First-principles data

* AlN (aluminum nitride), gallium incorporated on the aluminum sublattice paired with titanium incorporated on the aluminum sublattice, charge 0, spin 1/2, about C1 symmetry, nucleus: Al with 4 N at 1.86 to 1.90 Å, 3.17 Å from the atom with the most spin: r2SCAN on HSE06 geometries quadrupole coupling constant CQ(²⁷Al) 1.88 MHz, spin-up minus spin-down electron count in the atom's Voronoi cell 0.005 electrons